Task: estimate the r²SCAN result for a Se_Br center in a sheet of Sc₂O₂ClBr (1 in 4) (remark: doubtful).
Answer: electron affinity χ 6.4 eV

Q: What does OFR2 give for tetragonal MnPd₄Cu₄ [I4/mmm]?
A: The magnetic moment is 0.5 Bohr magnetons per atom.

Task: estimate the TASK result for a Fe_Pt center in a sheet of PtS₂ (platinum(IV) sulfide) (8.33% Fe) (remark: doubtful).
Answer: work function 5.7 eV

Task: estimate the r²SCAN result for the (001) surface of Ni2PtF8 [C2/m] (12.5 Å film) (remark: not the ground state).
Answer: magnetic moment 0.4 Bohr magnetons per atom

Task: estimate the PBEsol result for a neutral Oᵢ center in trigonal Cs₂LiRhCl₆ [P3̄m1] (30-atom cell, from the pure elements).
Answer: defect formation energy 0.5 eV

Task: estimate the vdW-DF3-opt2 result for a Cd_Zn center (site 4 of 4) in monoclinic HgZn₂SeTe₂ [Pm] (25% Cd).
Answer: computed ε(lowest unoccupied) − ε(highest occupied) 0.042 eV

Q: What does PBEsol give for a S_F center (site 2 of 3) in orthorhombic FrY₂F₇ [Cmmm] (1 in 21)?
A: The net spin magnetic moment per cell is 1 μB and the maximum spin magnetic moment on a single atom is 0.730 μB.

Q: What does BEEF-vdW give for orthorhombic PdIrTe₃ [Cmc2₁]?
A: The mean atomic volume is 24 Å3/atom.

Task: estimate the r2SCAN+rVV10 result for an As_Ge center (site 1 of 2) in hexagonal Mn₃Fe₃Ge₂ [P6̄m2] (1 in 6).
Answer: N(E) within ~0.4 eV of E_F 0.714 states/eV per atom, spin polarization P close to the Fermi level -35.14 % and maximum spin magnetic moment on a single atom 3.522 μB

Task: estimate the HSE06 result for trigonal LaYCu₂O₄ [P3̄m1].
Answer: unit cell dimension a 3.685 Å, c-axis lattice parameter 11.38 Å, density 5.196 g/cm3, mean NN distance 1.951 Å and minimum distance between any two atoms 1.812 Å

Q: What does HSE06 give for the tetragonal Y₅IrZn₄(110) surface [P4/mmm] (7.4 Å film)?
A: The computed band gap is 0.0 eV.

Q: What does HSE06+D3(BJ) give for monoclinic Ba₂Cd₂P₂BrCl [Pm] (remark: doubtful: it includes the strain energy of another functional's geometry)?
A: The mixing energy relative to BaCdPCl and BaCdPBr in the R3m structure is 1.680 meV atom⁻¹.

Q: What does PBEsol give for the (11-20) surface of CsScCdCl6 [P312] (13.3 Å film)?
A: The electron affinity χ is 3.9 eV.

Q: What does PBEsol give for tetragonal Ti₃TaIn₂ [P4/mmm]?
A: The K_0 is 119 GPa.

Q: What does r2SCAN+rVV10 give for the tetragonal CaNiAsN(100) surface [P4/nmm] (5.5 Å film)?
A: The N(E) within ~0.2 eV of E_F is 0.357 states/eV per atom.

Task: estimate the r²SCAN result for a P_Al center in rhombohedral lanthanum aluminum oxide (7.14% P).
Answer: unit cell dimension a 5.354 Å, c-axis lattice parameter 13.12 Å, ⟨d⟩ from the doped site to its 6 NNs 1.729 Å and ΔV/V (per-atom volumes) -0.495 %